First-principles data

amorphous SiO₂ with 4.1 OH/nm², band of the rock of CH2 bonded to C and N (mixed with the rock of CH3 bonded to C; rock of CH3 bonded to N; the higher in wavenumber of 2 such; 2 modes per cell) at the reacting site before the step O-H* + O-Hf(NEtMe)3* → (O)2Hf(NEtMe)2* + HNEtMe (earlier: Hf(NEtMe)4 binds at O-H and loses NEtMe as HNEtMe), cell covering 1.5 square nanometres by r2SCAN+rVV10 (remark: such values missed their lab check in r2SCAN+rVV10; one small patch, and a learned potential made the glass) -> harmonic frequency ω of the band's lowest-frequency mode 1156 cm^-1, upper end of the band's harmonic frequency range 1168 cm^-1
amorphous InGaZnO4 of low density (5.24 g/cm³), O atom (bonded to 1 In, 1 Ga and 1 Zn; 3.49 Å from the defect) at an O vacancy holding one H (charge +1; as H on metal; the missing O was bonded to 1 In, 1 Ga and 1 Zn; nearest metals Ga at 1.5 Å, Zn at 2.4 Å, In at 3.3 Å, Zn at 3.4 Å and Zn at 3.4 Å) by HSE06 on r2SCAN geometries (remark: such values missed their lab check; a learned potential made the glass) -> ¹⁷O quadrupole coupling C_Q (eQV_zz/h) 5.25 MHz